Computed values

Task: estimate the RPBE//r2SCAN+rVV10 result for the etch step (*NH)(*O)SiF2 + HF(g) + NH3(g) → (*NH)SiF3 + *OH + NH3(g) (HF breaking the Si-O back bond, with NH3 as the proton's relay; once the site has reacted with 1 HF) on amorphous Si2N2O with 1.7 NH2, 3.4 OH and 3.4 NH per nm² (at the Si that starts bonded to F at 1.58, F at 1.60, O at 1.62 and N at 1.68 Å, whose 1.62 Å bond breaks, 1.18 nm² cell) (remark: not checked against measurements; a proton is already shared or passed in the adsorbed state; one patch of a glass that a learned potential made; one site of one small amorphous model; the surface is metastable, as it has a lower form).
Answer: energy change on co-adsorbing the two unreacted molecules (negative means bound) -0.84 eV

Task: estimate the rev-vdW-DF2 result for the reaction AlH3(N(CH3)3)* → AlH3* + N(CH3)3* on Rh(111) precovered with 1.9 acac per nm² (1.57 nm² cell, acac: acetylacetonate) (remark: this method missed its lab check on clean surfaces' barriers; the barrier may be too high, as the path starts above the reactants' lowest state; only an estimate, as no saddle converged).
Answer: E_TS relative to the gas-phase reactant -1.49 eV

Q: What does HSE06 on r2SCAN geometries give for a Ga atom (bonded to 4 O at 1.84 to 1.91 Å) in amorphous In-Ga oxide (In:Ga = 2:1) (defect-free, quenched sample 6) (remark: such values missed their lab check; a learned potential made the glass)?
A: The quadrupole interaction constant C_Q of the ⁷¹Ga nucleus is 23.2 MHz.

Q: What does DD-PBE0 on HSE06 geometries give for Ge on Al's site next to interstitial H in wurtzite AlN [P63mc] (charge +1, spin 1/2, about Cs symmetry, nucleus: Al with 4 N at 1.88 to 1.90 Å, 3.96 Å from the atom with the most spin) (remark: this charge is never the stable one; the isotropic part lacks core polarization)?
A: The isotropic hyperfine parameter a for ²⁷Al is 28.6 MHz and the axial part b of the aluminum-27 hyperfine interaction (A∥ = A_iso + 2b) is 2.84 MHz.

Task: estimate the GGA-PBEsol result for the band of the In-N stretch of N bonded to two C and In (mixed with the skeletal bend at N bonded to two C and In; one mode per cell) at the reacting site after the step SiMe3(NMe2) → SiMe3* + NMe2* on bare InP(110) surface (1.5 nm² per periodic cell) (remark: the product may have lower forms).
Answer: average length of the stretching bonds 2.084 angstrom

Task: estimate the RPBE//r2SCAN+rVV10 result for the reaction F(g) → F(surface) on initially bare 4H-SiC(11-20) slab + 18.6 F nm⁻² (1.07 nm² slab cell) (remark: r2SCAN+rVV10 missed its lab check on metals; a rebuilt layer, which a real surface needn't reach).
Answer: mean energy change of the reaction on going from zero to this coverage -4.70 eV

Q: What does HSE06-D3(BJ)//r2SCAN+rVV10 give for the etch step *Zn + *SH + HI(g) → *Zn-I + H2S(g) (HI turning SH into H2S) on sphalerite-structure ZnS(110), one H2S for every top Zn, with one third split into SH plus H (1.22 nm² slab cell) (remark: not checked against measurements; a higher saddle may lie on the way; no saddle was found)?
A: The activation barrier relative to the initial state is 0.39 eV.

Task: estimate the rev-vdW-DF2 result for CH3Br on the Al-terminated (110) surface of D0₂₃ ZrAl3 (remark: this method missed its lab check on binding energies).
Answer: ΔG_ads (harmonic approximation, 200 °C, 10 Pa) 0.63 eV, ΔG_ads (harmonic approximation, 300 °C, 10 Pa) 0.84 eV and ΔG_ads (harmonic approximation, 400 °C, 10 Pa) 1.04 eV